{"formula": "Mg3SSe2(10-10) surface", "sg": "P-3m1", "case": "6.6 Å thick film", "xc": "HSE06@PBE", "calculated band gap [eV]": 1.7}
{"formula": "GaAl2P3", "sg": "P3m1", "case": "(11-20) surface, 7.7 Å film", "xc": "r2SCAN", "electron affinity [eV]": 4.3}
{"formula": "TiAu2(001) surface", "sg": "I4/mmm", "case": "8.5 Å thick film", "xc": "AM05", "remark": "doubtful: it includes the strain energy of another functional's geometry", "surface energy [J/m²]": 2.1}
{"formula": "Y3AlO6", "sg": "R3", "xc": "PBEsol", "formation energy [eV per atom]": -3.5}